Calculated properties

Formula & System & Functional & Remark & Result \\
\hline
unsupported 8-cation-layer ZrO$_{2}$ (110) slab cleaved from the monoclinic P21/c phase & peroxide-type oxygen adsorption on both sides, 1 O per side per 39 Å² cell & one-shot HSE06 on r2SCAN+rVV10 orbitals and geometries & this method missed its lab check; the k-mesh can miss a band edge & ionisation energy from the bulk band edge (mean of both faces) 7.30 eV \\
freestanding (100)-oriented tetragonal HfO$_{2}$ (P42/nmc) thin film with a thickness of 8 cation layers & indexed using lattice constants 3.6 × 3.6 × 5.2 Å, double-sided O adsorption as peroxo species, +1 O per face per lateral cell of 37 Å² & HSE06 on r2SCAN+rVV10 geometries & not checked against measurements; it may have no barrier to the lower form; only metastable; the k-mesh can miss a band edge & ionisation potential averaged over the two faces 7.21 eV; E$_{vac}$ − E$_{CBM}$ averaged over both faces 1.96 eV; calculated energy gap (counting any surface states) 5.25 eV \\